[r²SCAN+rVV10] monoclinic Pb₄Sn₄Se₃Te₅ (#8), Se_{Te}⁰ (site 1 of 4), 32-atom cell, from the pure elements (remark: doubtful: it includes the strain energy of another functional's geometry): ΔEf = -0.2 eV
[r2SCAN meta-GGA] trigonal TlGeSbBr₆ (#149), Liᵢ⁰, 27-atom cell, from the pure elements: ΔEf = -0.9 eV
[DFT-LDA] Hf2TaSe6, neutral Hf vacancy in a sheet, 27-atom cell, from the pure elements (remark: doubtful: it includes the strain energy of another functional's geometry): ΔEf = 5.4 eV
[WC] monoclinic IrAsTe (#14), As_{Te}⁰, 24-atom cell, from the pure elements (remark: doubtful: it includes the strain energy of another functional's geometry): ΔEf = 0.5 eV
[r²SCAN+SOC] Hf3TiIr12 (P4/mmm), neutral C interstitial, 32-atom cell, from the pure elements (remark: doubtful: it includes the strain energy of another functional's geometry): ΔEf = 0.4 eV
[r²SCAN+SOC] rhombohedral Hf₃Zr₂CN₄ (#160), V_{Zr}⁰ (site 1 of 2), 30-atom cell, from the pure elements (remark: doubtful: it includes the strain energy of another functional's geometry): ΔEf = 2.5 eV
[TM] monoclinic Sn₃GeSi₂ (#8), V_{Sn}⁰ (site 3 of 6), 36-atom cell, from the pure elements (remark: doubtful: it includes the strain energy of another functional's geometry): ΔEf = 1.9 eV
[r²SCAN+SOC] CaLaPd5As2 (P4/mmm), neutral Ca vacancy, 36-atom cell, from the pure elements (remark: doubtful: it includes the strain energy of another functional's geometry): ΔEf = 3.5 eV
[SevenNet-l3i5 (machine-learned potential)] tetragonal FePtCu₂ (#99), V_{Cu}⁰ (next to 8 Cu and 4 Pt), 32-atom cell, from the pure elements (remark: doubtful: it relaxed to a cell whose proportions differ from the given one's by over 8%): ΔEf = 1.2 eV
[r2SCAN meta-GGA] orthorhombic PtAuAg₂ (#25), V_{Ag}⁰ (next to 6 Ag, 2 Au and 4 Pt), 32-atom cell, from the pure elements: ΔEf = 1.1 eV
[AM05] hexagonal BaCuBi (#187), V_{Bi}⁰, 24-atom cell, from the pure elements: ΔEf = 3.1 eV
[WC] tetragonal Pd₉CuIn₂ (#123), V_{Pd}⁰ (site 1 of 4), 24-atom cell, from the pure elements (remark: doubtful: it includes the strain energy of another functional's geometry): ΔEf = 1.4 eV
[PET-OMAD-S (machine-learned potential)] tetragonal Rh₅Sn₇ (#107), Sn_{Rh}⁰ (10-fold site), 36-atom cell, Sn-rich: ΔEf = 0.8 eV
[PET-OMat-S (machine-learned potential)] cubic VCr₂Mn (#216), Vac_{Mn}⁰, 32-atom cell, from the pure elements: ΔEf = 2.9 eV
[r2SCAN meta-GGA] tetragonal MnPd₅Si (#123), V_{Pd}⁰ (11-fold site), 28-atom cell, from the pure elements: ΔEf = 1.7 eV
[SOGGA] triclinic In₄Ga₂P₃Sb₃ (#1), V_{Ga}⁰ (next to 3 P and 1 Sb), 36-atom cell, from the pure elements (remark: doubtful: it includes the strain energy of another functional's geometry): ΔEf = 1.8 eV